First-principles data

Calculations on a Ti atom (in Cl3Ti; bonded to 3 Cl, and to 2 O of the surface) of the adsorbed product of the step TiCl4 → TiCl3* + Cl* on clean MgO(100) surface (areal coverage of 0.71 per square nanometer) with HSE06 ΔSCF on r2SCAN+rVV10 geometries (remark: not checked against measurements; the product may have lower forms; less sure, as electrons probably drifted into a level that the hole pulls down; less sure for a transition metal in a compound) yield a ΔBE(Ti 2p3/2) vs. gas-phase TiCl4 (reference Ti bonded to 4 Cl) of -3.09 eV. With harmonic transition-state theory on r2SCAN+rVV10//rev-vdW-DF2, we obtain for the reaction Ta(CH3)3Cl2* → Ta(CH3)3Cl* + Cl* on Si-terminated TaSi2(10-12) precovered with 7.9 Cl per nm² (1.53 nm² cell) (remark: the same calculation in rev-vdW-DF2 missed its lab check on clean surfaces' barriers; the layer has a lower arrangement that the search missed; the surface itself rearranges; counts from the reactant's rearranged layer; the top may be too high, as its layer is in a higher form than the reactant's; may include a further rebuilding of the surface; no saddle was found on the path; may be too fast, as any rise to the separated fragments isn't counted) a log10 of the reactive sticking probability at 300 °C, assuming no blocking by the layer of -9.9. With r2SCAN-D4/SMD//B3LYP-D4 with no outer waters and a literature proton hydration energy, we obtain for the aqueous dissociation step [Ca(C2H5O7P2)(H2O)6]⁻ = [Ca(C2H4O7P2)(H2O)5]²⁻ + H2O + H⁺ (ligand, in any protonation state: 1-hydroxyethane-1,1-diphosphonate) (remark: the same calculation in ωB97M-V/SMD missed its lab check; the method's mean absolute error on like measurements is 4.0 log units) a dissociation constant (pKa, 25 °C) of 10.7. Calculations on the etch step (*O)SiF3 + CHF3(g) → *OCHF2 + SiF4(g) (CHF3 breaking the last Si-O back bond; once the site has reacted with 2 HF) on OH-functionalized amorphous SiO2 at 4.1 OH/nm² (Si site with initial Si-F bond lengths of 1.56, 1.57 and 1.57 Å and Si-O of 1.60 Å, cleavage of the 1.60 Å bond, 1.45 nm² surface cell) with r2SCAN+rVV10 (remark: not checked against measurements; one patch of a glass that a learned potential made; one site of one small amorphous model; the surface is metastable, as it has a lower form) yield an energy change on adsorption of the intact reactant (negative if bound) of -0.37 eV, a reaction energy ΔEr (free reactants → free products) of 0.21 eV, a ΔE on going from isolated reactants to isolated products at the preferred site among those tested of -0.10 eV and an adsorbed product complex energy with respect to the isolated reactants of -0.19 eV. Calculations on a C atom (bonded to H and 2 C; one of 2 alike) of intact adsorbed (benzene)(1,3-cyclohexadiene)ruthenium on half-monolayer (2×1) phase of O in triply coordinated sites on Mo(110) (areal coverage of 0.89 per square nanometer) with PBEsol ΔSCF on r2SCAN+rVV10 geometries (remark: not checked against measurements; partly dissociated, with a bond stretched by over 18%; at best metastable, as a reacted form is lower) yield a core-level C 1s binding-energy shift (relative to C bonded to H, 2 C and Ru in gaseous Ru(C6H6)(chd), a mean over 6 such atoms, after adding the adsorbate-free surface's work function) of -1.36 eV. With DFT-r2SCAN, we obtain for Cu_{i} in sinoite (disilicon dinitride oxide) (in the energetically most favorable arrangement on its migration route) (remark: the supercell may bias an open shell's anisotropy; not checked against measurements) a lowest eigenvalue of the elastic dipole tensor in charge state 0 (positive for lattice expansion) of 4.0 eV, an intermediate eigenvalue of the elastic dipole tensor in charge state 0 (positive for lattice expansion) of 4.6 eV and a highest principal component of the elastic dipole tensor, P_max (charge state 0, positive for expansion of the host) of 5.3 eV. Calculations on the etch step Cl2(g) → Cl (on 1 Al) + Cl (on 1 O), with the surface's Al-O formed (Cl2 breaking its Cl-Cl bond) on pristine amorphous Al2O3 (cell area 1.11 nm²) with r2SCAN+rVV10 (remark: not checked against measurements; one patch of a glass that a learned potential made) yield an energy change on adsorption of the intact reactant (negative if bound) of -0.70 eV and a product energy minus the sum of the isolated reactant energies of -0.28 eV. With DFT-HSE06, we obtain for the Hf_{Zr}-C_{O} associate in monoclinic zirconium oxide [P21/c] (charge +1, spin 1/2, on the O site with 3 Zr at a mean 2.09 Å, about C1 symmetry, nucleus: O with 1 C at 1.44 Å and 3 Zr at 2.23 to 2.24 Å, 1.44 Å from the atom with the most spin) a principal component of A(¹⁷O) with the smallest absolute value of 1.21 MHz, a ¹⁷O principal hyperfine coupling constant (middle by magnitude) of 3.01 MHz, a largest-magnitude principal value of the ¹⁷O hyperfine tensor of -34.5 MHz and a core-polarization contribution to the ¹⁷O isotropic hyperfine coupling constant of 8.88 MHz. Calculations on a Ga atom (bonded to 4 O; 2.88 Å from the defect) at interstitial H (charge -1; as H on metal; nearest metals Ga at 1.6 Å, In at 1.9 Å, Ga at 2.9 Å, Ga at 3.3 Å and In at 3.6 Å) in amorphous oxide of In and Ga in the atomic ratio 1:2 with LAK on r2SCAN geometries (remark: such values missed their lab check; a learned potential made the glass; usually not the lowest form at this charge) yield a quadrupole interaction constant C_Q of the ⁷¹Ga nucleus of -17.1 MHz. Calculations on the gas-phase silylation Pt(acac)2 + SiHCl3 → Pt(SiCl3)(acac) + Hacac (Hacac: acetylacetone (enol), acac: acetylacetonate) with PBE0-D3(BJ)//ωB97X-D3(BJ) (remark: not checked against measurements) yield a TS enthalpy at 298 K relative to separated reactants (singlet pathway, step 2 of 2) of 27.6 kJ/mol. With r2SCAN ΔSCF on r2SCAN+rVV10 geometries, we obtain for an F atom (in F4Mo; bonded to Mo, and to Al of the surface; one of 3 alike) of reacted MoF6 (split into F4Mo (on Al) and 2 × F (on Al)) on bare Al(111) (coverage 0.91 per nm²) (remark: its lab check passed, but had no case like this; other products may be lower) a F 1s BE (vs. EF, one-point calibration to experiment) of 685.12 eV. Calculations on ZrCl4 adsorbed on bare Ru(10-10) (coverage 1.09 per nm², intact) with r2SCAN+rVV10 yield a min. d(Zr–Ru), adsorbate Zr to surface Ru of 2.57 Å, a min. d(Cl–Ru), adsorbate Cl to surface Ru of 2.42 Å and a largest adsorption-induced change in Zr-Cl bond length of 0.230 Å. With DFT-r2SCAN, we obtain for an extra Fe atom in amorphous HfO2 (charge +3, mean over cells' lowest sites) (remark: a learned potential made the glass) a Bader charge of Fe of 1.79 e and a total spin magnetic moment of 5 μ_B. Calculations on the reaction AlH(iPr-amd)* → AlH* + iPr-amd* on Al/Cu-terminated θ-CuAl2(101) (iPr-amd: N,N'-diisopropylacetamidinate) with harmonic transition-state theory on RPBE//rev-vdW-DF2 yield a log10(k1/s⁻¹), forward step, T = 200 °C of -3.9, a log10(k1/s⁻¹), forward step, T = 300 °C of -1.2, a log10(k1/s⁻¹), forward step, T = 400 °C of 0.7 and a log10 of the reverse rate constant in s⁻¹ at 300 °C, per site at unit coverages of 6.9. Calculations on a Si DB with three C nearest neighbours near the interface of SiO2/4H-SiC, polar faces (0.8 Å into the 4H-SiC from interface 1, the Si face, (0001), of 4H-SiC against SiO2, total charge 0, reaction: among the atoms of Si-H + H2S, a step that breaks Si-H and S-H and forms Si-H, Si-S and O-H) with DFT-HSE06 (remark: one path at one site in one model; not checked against measurements) yield an energy of reaction (final minus initial state) of 0.90 eV. Calculations on the B_{Si}-B_{C} associate in 3C-carborundum (3C polytype, charge +1, spin 1/2, about Cs symmetry, nucleus: C with 4 Si at 1.88 to 1.90 Å, 3.09 Å from the atom with the most spin, mean of 2 alike) with DFT-HSE06 (remark: probably depends on the cell's size) yield an isotropic ¹³C hyperfine coupling constant of 9.39 MHz, a ¹³C anisotropic hyperfine parameter b (A∥ = a + 2b) of 8.24 MHz, a site spin magnetisation (Voronoi-cell integration) of 0.074 electrons, a s-projected spin magnetization within the atom's PAW sphere of 0.003 electrons and a l = 1 component of the spin population in the atom's PAW sphere of 0.045 electrons. With RPBE, we obtain for Ru diffusion along the Rh(111)/β-Si3N4(0001) coincidence interface (25:3 coincidence cell, rotation angle 30°, Si3N4 strained by 2% and 2%) (remark: the same calculation in r2SCAN missed its lab check; an idealized interface) a migration energy of the Ru–vacancy pair on Rh sites along [-101] of 2.18 eV, a migration energy of the Ru–vacancy pair on Rh sites along [1-21] of 2.18 eV, an energy barrier for Ru interstitial or interstitialcy migration along [-101] of 2.24 eV and an energy barrier for Ru interstitial or interstitialcy migration along [1-21] of 2.24 eV. Calculations on interstitial O near the interface of amorphous HfO2 on amorphous InGa3Zn2O8 (0.7 Å into the amorphous HfO2 from interface 1, bonded to 1 O at charge +2, bonded to 2 Hf + 2 Zn at charge -2, Fermi level at the VBM of amorphous InGa3Zn2O8, against O2 molecules) with DFT-r2SCAN (remark: one site in one model; includes a wider rearrangement of the stack; not converged with the cell's size; not checked against measurements) yield a ΔHf (q = 0) of 0.72 eV. With DFT-HSE06, we obtain for an outer-sublayer S site substituted by Cl in suspended monolayer TiS3 (remark: such values missed their lab check) a (1+/0) thermodynamic transition level above the valence band edge of 0.56 eV, a (1+/0) thermodynamic transition level below the conduction band edge of 0.54 eV and a (+1/0) charge transition level relative to the vacuum level of -5.21 eV. With HSE06-D3(BJ)//r2SCAN+rVV10, we obtain for the etch step (*Ge)2(*GeH)Ge(NH2) + HCl(g) → (*Ge)2GeCl(NH2) + *GeH2 (HCl breaking the Ge-Ge dimer bond) on Ge(100)-2×1 with the dangling bond of every dimer atom saturated by one H (cell area 1.28 nm²) (remark: its k-points omit Γ, so the gap may be too wide) a computed E_gap (thin slab, incl. surface states, before reaction) of 1.75 eV, an E_HOMO (slab, before reaction, vs. vacuum) of -4.94 eV, a slab LUMO energy vs. vacuum before the reaction step of -3.19 eV, a computed band gap of the thin slab at the transition state, including surface states of 1.77 eV and a computed band gap of the thin slab with adsorbed products, including surface states of 1.86 eV. Calculations on the product complex of the gas-phase abstraction Ni(Me-amd)2 + OH → Ni(CH3NC(CH3)NCH2)(Me-amd) + H2O (doublet; Me-amd: N,N'-dimethylacetamidinate) with ωB97M-V//ωB97X-D3(BJ) (remark: not checked against measurements) yield an enthalpy relative to the separated reactants at 298 K of -175.0 kJ/mol. With DD-PBE0 on HSE06 geometries, we obtain for the W_{Hf}-Ba_{Hf} associate in monoclinic hafnium dioxide [P21/c] (charge -1, spin 1/2, about C1 symmetry, nucleus: O with 1 W at 2.11 Å and 3 Hf at 2.20 to 2.30 Å, 2.11 Å from the atom with the most spin) an isotropic ¹⁷O hyperfine constant A_iso of -3.69 MHz, an A_dip(¹⁷O) (A∥ = A_iso + 2A_dip) of -5.86 MHz and a site spin magnetisation (Voronoi-cell integration) of 0.046 electrons. Calculations on the Ti_{Si}-Si_{N} associate in beta-trisilicon tetranitride (defect charge +1, at the N position coordinated by 3 silicon atoms at 1.73 Å) with DFT-r2SCAN (remark: such values missed their lab check; the frozen core may make Si's shifts 10 to 20% too large) yield a ΔEB(Si 2p) w.r.t. perfect bulk (initial-state approx., 1 atom, 1.2 Å from defect center) of -1.57 eV, a ΔEB(Si 2p) w.r.t. perfect bulk (initial-state approx., 1 atom, 2.7 Å from defect center) of 0.71 eV, a ΔEB(Si 2p) relative to the perfect crystal (initial state, mean of 2 atoms 3.0 Å from the defect centre) of -0.20 eV, a ΔEB(Si 2p) w.r.t. perfect bulk (initial-state approx., 1 atom, 3.1 Å from defect center) of 0.41 eV, a ΔEB(Si 2p) w.r.t. perfect bulk (initial-state approx., 1 atom, 3.3 Å from defect center) of 0.41 eV and a ΔEB(Si 2p) w.r.t. perfect bulk (initial-state approx., 1 atom, 3.5 Å from defect center) of 0.42 eV. Calculations on an O atom (bonded to 1 Ga and 2 Zn; 2.73 Å from the defect) at an O vacancy with one H 2.2 Å away (charge -1; as H on metal; the missing O was bonded to 2 In and 1 Zn; the metals nearest to the vacant site are Zn at 1.7 Å, In at 2.0 Å, In at 2.4 Å, Zn at 2.9 Å and Ga at 3.5 Å) in non-crystalline In–Ga–Zn oxide with [In]:[Ga]:[Zn] = 2:1:2 with DFT-r2SCAN (remark: such values missed their lab check; a learned potential made the glass; metals trap two of the electrons, and in HSE06 such forms are almost never as stable as charge +1) yield a ¹⁷O quadrupolar coupling constant C_Q of 3.87 MHz and an electric-field-gradient (EFG) asymmetry η of 0.58.